A complex of a substitutional P impurity at the Si site and a substitutional P impurity at the Si site in hafnon (hafnium(IV) silicate) (charge 0, atom: P with 3 O at 1.57 to 1.59 Å and 1 Si at 2.31 Å, part of the defect) was studied in HSE06 ΔSCF on r2SCAN geometries (remark: such values missed their lab check, which had only other elements), where its core-level P 2p binding-energy shift (relative to P on Si's site at charge +1) equals -2.50 eV.

the aqueous cleavage of the Si-N bond of Si(NH2)2(OH)-N(SiH3)2 (a cluster model of silicon nitride) by HF with H3PO4 (3 further explicit waters, etchant at 1 mol/L, its parts already together, associative path) was studied in LC-ωPBE-D3(BJ)/SMD//B3LYP-D4 (remark: this method missed its lab check), where its Gibbs energy of the seventh transition state relative to the separated reactants (Si-N breaks, 25 °C) equals -57.2 kJ/mol and its Gibbs energy of the product complex relative to the separated reactants (25 °C) equals -101.9 kJ/mol.

Within HISS, substitutional F at the O site in a-InGaZnO with In:Ga:Zn = 1:4:1 (at an O position whose bonds measured 1.83 and 1.87 Å to Ga and 2.25 Å to In before the defect was introduced) (remark: a learned potential made the glass; not checked against measurements; one site in one model) is found to have a Fermi level, counted upwards from the conduction band minimum, at which the ion takes two electrons and parts into a neutral O vacancy and a distant ion (charge +1) of -0.24 eV.

antipolar orthorhombic (Pbca) ZrO2 with Se on 1.56% of the anion sites (fully relaxed Zr₃₂O₆₃Se supercell) was studied in PBEsol (remark: not checked against measurements), where its shortest edge of the pseudocubic cell equals 5.046 Å, its middle edge of the pseudocubic cell equals 5.085 Å and its longest edge of the pseudocubic cell equals 5.271 Å.

Within TASK on r2SCAN geometries, Sb-doped Si₃Ge (P-4m2, 1.56% of Ge sites substituted, 1.9×10²⁰ cm⁻³) (ordered alloy, periodically repeated neutral dopants, lattice constants fixed at the undoped r2SCAN values, no SOC) (remark: not checked against measurements) is found to have a Fermi level above the conduction band edge (undoped host with as many electrons in rigid bands) of 0.267 eV and a density of states at the Fermi level (undoped host with as many electrons in rigid bands) of 1.8e+21 per eV per cm³.

Within rev-vdW-DF2, the reaction TiCpCl3(g) + 7/2 SiH4(g) → TiSi2(s) + 3/2 SiCl2(g) + 5/2 C2H2(g) + 7 H2(g) (remark: this method missed its lab check, putting depositions too far uphill) is found to have an electronic reaction energy of 7.74 eV, a reaction free energy with each gas at 1 bar (200 °C) of 3.12 eV, a reaction free energy with each gas at 1 bar (300 °C) of 2.27 eV and a reaction free energy with each gas at 1 bar (400 °C) of 1.40 eV.

Within HSE06-D3(BJ)//r2SCAN+rVV10 with a CCSD(T) cluster correction, the etch step (*Si)2(*SiH)Si• + CF4(g) → (*Si)2(*SiH)SiF + CF3(g) (the dangling bond taking F from CF4) on H/Si(100)-(2×1) with H-Si-Si-H dimers (periodic slab with a lateral area of 1.18 nm²) (remark: not checked against measurements) is found to have an adsorption energy before reaction (negative if bound) of -0.14 eV, a reaction energy (from the separated reactants to the separated products) of -0.23 eV, a reaction energy (from the separated reactants to the adsorbed products, before desorption) of -0.35 eV and a desorption energy of the gaseous product of 0.13 eV.

Within RPBE//rev-vdW-DF2, Ru(tmm)(CO)3 adsorbed on Ru(10-15) precovered with 2.4 tmm per nm² (1.69 nm² cell, tmm: trimethylenemethane) (remark: the same calculation in rev-vdW-DF2 missed its lab check on clean surfaces; a ligand is bound by another atom than usual) is found to have an adsorption energy (negative if bound) of 0.98 eV.

a bilayer of H-MoSTe (Te-Mo-S from the bottom) on H-MoSTe (S-Mo-Te from the bottom) in AbA AcA stacking (stacking notation starts at the bottom, capitals mark anions) was studied in LDA (remark: not checked against measurements), where its energy relative to AbA BaB stacking equals 87.68 meV per unit cell and its interlayer spacing between the facing atomic planes equals 4.159 Å.

Within r2SCAN molecular dynamics, one impact of a neutral 15 eV Ar atom on Cl/Cu(111) with 9.1 Cl per nm² added to the bare surface (normally incident, offset 0.1 Å from the centre of the widest interatomic gap at the top, straight-line path 0.09 Å from one Cu 0.5 Å below the top and 1.39 Å from a second Cu 2.5 Å below the top, Ts = 0 K, depth positive into the host from its highest atom, negative above) (remark: one trajectory, not a mean) is found to have a distance from the projectile to its nearest atom (at 79.6 fs) of 3.22 Å, a distance from the projectile to its nearest atom (at 98.3 fs) of 3.41 Å, a distance from the projectile to its nearest atom (at 116.6 fs) of 3.71 Å and a distance from the projectile to its nearest atom (at 134.8 fs) of 4.09 Å.

An O atom (bonded to O, and to Si of the surface; one of 2 alike) of intact adsorbed O3 on bare (10-10)-oriented β-Si₃N₄ surface (surface coverage 0.76 nm⁻²) was studied in HSE06 ΔSCF on r2SCAN+rVV10 geometries (remark: not checked against measurements; a bond of the surface opens; less sure, as electrons probably drifted into a level that the hole pulls down), where its core-level O 1s binding-energy shift (relative to O bonded to O in gaseous O3) equals -3.28 eV.

A Zn atom (bonded to 3 O and 1 H; to 4 O without the defect; 1.67 Å from the defect) at interstitial H (charge -1; as H on metal; nearest metals Zn at 1.6 Å, Zn at 1.7 Å, Ga at 3.3 Å, Zn at 3.4 Å and Zn at 3.5 Å) in amorphous Ga-Zn oxide (Ga:Zn = 1:5) was studied in r2SCAN (remark: not checked against measurements; a learned potential made the glass; usually not the lowest form at this charge; includes a lasting rearrangement of the glass; without the cell's charged background, about 0.2 eV higher per unit of positive charge; with the core hole its sign may differ), where its initial-state Zn 1s binding-energy shift (relative to its element's mean in the defect-free film) equals 0.81 eV and its initial-state Zn 1s binding-energy shift (relative to the same atom without the defect) equals 0.51 eV.

As on N's site at the perfect screw dislocation in BN in F-43m (Burgers vector 1/2⟨110⟩, line along ⟨110⟩, lowest core structure found, one defect per 10.2 Å of line) was studied in dielectric-dependent r2SCAN hybrid on r2SCAN geometries (remark: the same calculation in r2SCAN missed its lab check in Si), where its binding energy to the dislocation (positive if they attract, charge 0) equals 1.16 eV.

Within harmonic transition-state theory on optB88-vdW//rev-vdW-DF2, the reaction Ir(CH2CHCH2)3* → Ir(CH2CHCH2)2(CH2CHCH)* + H* on Ir(111) precovered with 5.0 O per nm² (1.61 nm² cell) (remark: the same calculation in rev-vdW-DF2 missed its lab check on clean surfaces' barriers; the barrier may be far too high, as the top wasn't joined to the reactant; the barrier may be too low, as DFT didn't follow the whole path; any barrier to entering the layer is left out; no saddle, as the path falls straight to the products; may be too fast, as any rise to the separated fragments isn't counted) is found to have a log10 of the reaction probability per collision from the gas (300 °C, if the layer doesn't block it) of 0.0.

Within r2SCAN on HSE06 geometries, a complex of a substitutional Al impurity at the Si site and a substitutional B impurity at the C site in 4H-carborundum in P6₃mc, #186 (4H polytype, charge +1, spin 1/2, on the hexagonal site of Si and the quasi-cubic site of C, about Cs symmetry, nucleus: C with 4 Si at 1.89 to 1.91 Å, 2.85 Å from the atom with the most spin, mean of 2 alike) (remark: this charge is never the stable one; probably depends on the cell's size; a mean over unlike nuclei or directions) is found to have a net spin on the atom (in its Voronoi cell) of 0.033 electrons.

an α-In2Se3-type monolayer of Al2Se3 (in a form with sixfold metals and the middle anion centred (AbCaB), on its own relaxed lattice) was studied in r2SCAN+rVV10 (remark: not checked against measurements), where its energy relative to the polar form equals 225.10 meV per 5-atom cell.